Calculated properties

C2/c Cu6Sn5(110) on I4/m Ga2Te5(101) was studied in r²SCAN+rVV10 (remark: this method failed a lab check: work of separation), where its work of separation equals 0.80 J/m².
Within r²SCAN+U, TiTaV2O6 (P1) is found to have a rms displacement along one axis at 298 K (Ti) of 0.063 Å, a rms displacement along one axis at 298 K (Ta) of 0.057 Å, a rms displacement along one axis at 298 K (V) of 0.064 Å and a rms displacement along one axis at 298 K (O) of 0.073 Å.
Na6VH8 (Fm-3m) was studied in r²SCAN+SOC, where its magnetic anisotropy constant equals -0.0052 MJ/m³ and its magnetic anisotropy energy equals -0.0065 meV per magnetic atom.
Within r²SCAN, CaIr4Ga6 (I-42m) is found to have a field gradient Vzz (Ir) of 24.8 ×10²¹ V/m² and a field gradient's asymmetry (Ir) of 0.11.